Simulation summary

The Be–Sc complex (Be_Si–Sc_Si) in 4H-silicon carbide (4H polytype, charge -1, on the Si site with 4 C at 1.88 to 1.89 Å, atom: Sc with 5 C at 2.10 to 2.91 Å, part of the defect) was studied in HSE06 ΔSCF on r2SCAN geometries (remark: such values missed their lab check, which had only other elements; HSE06 may give another structure), where its Sc 2p core-level binding energy shift relative to substitutional Sc on the Si site in charge state -1 equals 0.80 eV.
Within PBEsol ΔSCF on r2SCAN geometries, the Cl–Sc complex (Cl_O–Sc_Zr) in monoclinic zirconia (space group P2_1/c) (charge +2, on the O site with 3 Zr at 2.05 to 2.16 Å, atom: Sc with 6 O at 2.00 to 2.34 Å and 1 Cl at 2.45 Å, part of the defect) (remark: such values missed their lab check, which had only other elements) is found to have a Sc 2p core-level binding energy shift relative to substitutional Sc on the Zr site in charge state -1 of 0.52 eV.